Computed values

Compound, Case, Method, sum of the sphere-projected local magnetic moments on the AlBr at 23.44 fs [Bohr magnetons], sum of the sphere-projected local magnetic moments on the AlBr at 50.71 fs [Bohr magnetons], sum of the sphere-projected local magnetic moments on the AlBr at 77.98 fs [Bohr magnetons], sum of the sphere-projected local magnetic moments on the AlBr at 116.94 fs [Bohr magnetons], sum of the sphere-projected local magnetic moments on the AlBr at 159.8 fs [Bohr magnetons], sum of the sphere-projected local magnetic moments on the AlBr at 210.44 fs [Bohr magnetons]
initially adsorbate-free Al(110) slab with Br added at an areal density of 4.4 nm⁻², "recoil ejection of AlBr from the surface, whole AlBr group kicked away from the surface along its normal, ligands shared with neighbours included, 7 Al-Al and 1 Br-Al surface bonds, Al 2.40 Å below the topmost atom, 0.90 nm² slab cell at 0 K, single trajectory, 2.917 eV recoil", r²SCAN molecular dynamics, 0.00, 0.00, 0.00, 0.00, 0.00, 0.00